{"compound": "K2Na2MgZn3P4", "space_group": "Fmm2", "system": "ε_[100] = +1%, uniaxial", "method": "LDA", "computed VBM–CBM gap [eV]": 1.0}
{"compound": "Al2PAs", "space_group": "P-4m2", "system": "pressurized to 1 GPa", "method": "GGA-PBEsol", "remark": "without LO-TO splitting", "highest-frequency Γ mode without LO–TO splitting [1/cm]": 421}
{"compound": "Na6AsPS8", "space_group": "Pm", "method": "r²SCAN", "static k value": 5}
{"compound": "IrNiCu", "space_group": "P3m1", "method": "LDA", "density of states within about 0.2 eV of the Fermi energy [states/eV per atom]": 1.370, "Fermi-surface average of v_F [10⁵ m/s]": 2.462, "near-E_F spin polarization [%]": -6.99, "maximum site-projected spin moment [Bohr magnetons]": 0.198}
{"compound": "SnSi3O8", "space_group": "P3", "method": "HSE", "remark": "doubtful: the cell and its end members may not have kept one structure", "mixing energy relative to SiO2 and SnO2 in the P6322 structure [meV/atom]": 7.825}
{"compound": "Ca4BiTe2Br", "space_group": "I4/mmm", "system": "pressurized to 2 GPa", "method": "PBEsol0", "remark": "without LO-TO splitting", "highest-frequency Γ mode without LO–TO splitting [1/cm]": 202}
{"compound": "intermetallic Ti4Fe", "space_group": "I4/m", "method": "HSE", "remark": "without LO-TO splitting", "highest-frequency Γ mode without LO–TO splitting [1/cm]": 309}
{"compound": "intermetallic NbRh", "space_group": "P2/m", "method": "HSE", "density of states within about 0.2 eV of the Fermi energy [states/eV per atom]": 0.776}
{"compound": "intermetallic TiAuIn", "space_group": "F-43m", "system": "(001) in-plane biaxial strain of +1%", "method": "PBEsol+DMFT", "computed VBM–CBM gap [eV]": 0.4}
{"compound": "Zr4Ga2CN", "space_group": "P-3m1", "method": "GGA-PBEsol", "room-temperature resistivity [μΩ-cm]": 30}
{"compound": "Ta2Si3C5", "space_group": "P3m1", "method": "OFR2", "density of states within about 0.2 eV of the Fermi energy [states/eV per atom]": 0.302}
{"compound": "MgSe (magnesium selenide)", "space_group": "P4_2/mnm", "system": "pressurized to 3 GPa", "method": "HSE", "computed min. direct gap [eV]": 3.829, "measured": "MgSe (zinc blende, F-43m) at ambient pressure: band gap 4.05 eV (300 K)"}